Calculated properties

r2SCAN run on Ir (iridium) (Fm-3m), interstitial-substitutional C-F pair, with F replacing Ir and displaced from the ideal lattice site,, 108-site supercell, 1.36 Å apart, sharing 4 host neighbours, C beside 4 Ir, F beside 12 Ir finished: displacement of F off the lattice site = 0.17 Å